Computed values

According to transition-state theory on optB88-vdW//r2SCAN+rVV10, bis(ethylcyclopentadienyl)ruthenium adsorbed on a full inhibitor layer of trimethoxy(propyl)silane (bound by Si(nPr)(OMe)3 + H* → SiC5H13O2* + CH4O; 2.8 per nm²) on a-SiO₂ with a surface OH coverage of 4.1 per nm² (1.45 nm² cell) (remark: not checked against measurements; one patch of a glass that a learned potential made; the slab has a lower form; with estimated vibrations) has an activation energy for molecular desorption from the Arrhenius equation at 250 °C of 0.74 eV, a log10 of the first-order rate constant for molecular desorption in s⁻¹ at 150 °C of 9.4, a log10 of the first-order rate constant for molecular desorption in s⁻¹ at 250 °C of 11.1 and a log10 of the first-order rate constant for molecular desorption in s⁻¹ at 350 °C of 12.2.

According to transition-state theory on r2SCAN+rVV10, tetrakis(dimethylamido)hafnium adsorbed on a full inhibitor layer of ethanol (bound by EtOH + OH* → C2H5O* + H2O; 5.9 per nm²), less one molecule per cell, on a-HfO₂ with a surface OH coverage of 6.7 per nm² (1.19 nm² cell) (remark: not checked against measurements; one patch of a glass that a learned potential made; with estimated vibrations) has an activation energy for molecular desorption from the Arrhenius equation at 250 °C of 0.73 eV, a log10(ν_des / s⁻¹) for desorption of the intact molecule at 250 °C of 19.1, a log10 of the first-order rate constant for molecular desorption in s⁻¹ at 150 °C of 10.4 and a log10 of the first-order rate constant for molecular desorption in s⁻¹ at 250 °C of 12.1.

At the transition-state theory on optB88-vdW//r2SCAN+rVV10 level, MoO2Cl2 adsorbed on a full inhibitor layer of 2,2,6,6-tetramethyl-3,5-heptanedione (enol) (bound by Hthd + NH2* → C11H19O2* + NH3; 1.7 per nm²), less one molecule per cell, on amorphous Si3N4 with 4.3 NH2 and 4.3 NH per nm² (1.16 nm² cell) (remark: not checked against measurements; one patch of a glass that a learned potential made; the reference layer relaxed to a lower form; the slab has a lower form; with estimated vibrations) shows an activation energy for molecular desorption from the Arrhenius equation at 400 °C of 1.21 eV, a log10 of the first-order rate constant for molecular desorption in s⁻¹ at 250 °C of 5.7, a log10 of the first-order rate constant for molecular desorption in s⁻¹ at 400 °C of 8.3 and a log10 of the first-order rate constant for molecular desorption in s⁻¹ at 550 °C of 10.0.

According to transition-state theory on r2SCAN+rVV10, MoOF4 adsorbed on a full inhibitor layer of (dimethylamino)trimethylsilane (bound by SiMe3(NMe2) → SiC5H14N* + ½ H2; 2.0 per nm²) on W(110) (clean surface) (1.48 nm² cell) (remark: not checked against measurements; with estimated vibrations) has an activation energy for molecular desorption from the Arrhenius equation at 400 °C of 1.96 eV, a log10(ν_des / s⁻¹) for desorption of the intact molecule at 400 °C of 18.5, a log10 of the first-order rate constant for molecular desorption in s⁻¹ at 250 °C of -0.4, a log10 of the first-order rate constant for molecular desorption in s⁻¹ at 400 °C of 3.9 and a log10 of the first-order rate constant for molecular desorption in s⁻¹ at 550 °C of 6.5.

At the transition-state theory on optB88-vdW//r2SCAN+rVV10 level, RuO4 adsorbed on a full inhibitor layer of methanethiol (bound by MeSH → CH3S* + ½ H2; 6.3 per nm²) on Ru(0001) (clean surface) (1.57 nm² cell) (remark: not checked against measurements; the adsorbed precursor is ionized, so this holds only at about one per cell; with estimated vibrations) shows an activation energy for molecular desorption from the Arrhenius equation at 250 °C of 1.21 eV, a log10 of the first-order rate constant for molecular desorption in s⁻¹ at 150 °C of 1.0, a log10 of the first-order rate constant for molecular desorption in s⁻¹ at 250 °C of 3.7 and a log10 of the first-order rate constant for molecular desorption in s⁻¹ at 350 °C of 5.6.

According to transition-state theory on ωB97M-V//r2SCAN+rVV10, octylphosphonic acid adsorbed on a-Al₂O₃ with a surface OH coverage of 7.2 per nm² (2.22 nm² cell) (remark: not checked against measurements; includes a surface proton's move; one patch of a glass that a learned potential made; the slab has a lower form) has an activation energy for molecular desorption from the Arrhenius equation at 250 °C of 2.82 eV, a log10 of the first-order rate constant for molecular desorption in s⁻¹ at 150 °C of -10.9, a log10 of the first-order rate constant for molecular desorption in s⁻¹ at 250 °C of -4.5, a log10 of the first-order rate constant for molecular desorption in s⁻¹ at 350 °C of -0.1 and a log10 of the first-order rate constant for molecular desorption in s⁻¹ at 450 °C of 3.0.